According to DFT (PBEsol), GeMg2O6Si in P21/c (remark: without LO-TO splitting) has a highest Γ-point phonon frequency of 784 1/cm.

At the HSE06 hybrid DFT level, yttrium substituting for niobium (6-fold site) in B2Nb3 in P4/mbm (1 in 18) shows an electronic DOS in a window of about ±0.4 eV centered on the Fermi energy of 0.292 states/eV per atom.

At the vdW-DF2 level, gold substituting for copper (site 2 of 3) in AgCu7 in Fmmm (1 in 28) (remark: doubtful: it includes the strain energy of another functional's geometry) shows a substitution energy E_sub of -0.1 eV.

According to PET-OMat-S (machine-learned potential), Se5SrY4 in C2/m has a Hill shear modulus of 29.16 GPa, a VRH-averaged elastic modulus E of 76.00 GPa, a ν (Hill average) of 0.303, a polycrystalline longitudinal sound velocity of 4.328 km s⁻¹, a transverse sound velocity vt of the polycrystalline aggregate of 2.300 km s⁻¹ and a Debye temperature derived from elastic moduli of 260.8 K.